crystal & space group & system & method & result \\
\hline
NbW$_{5}$V$_{2}$ & I4/mmm & - & PBEsol & bulk modulus K 275 GPa \\
Lu3InS & Pm-3m & on the lattice of Sc3InS & WC & mean density of states in a window of roughly ±0.2 eV centred on E$_{F}$ 0.379 states/eV per atom \\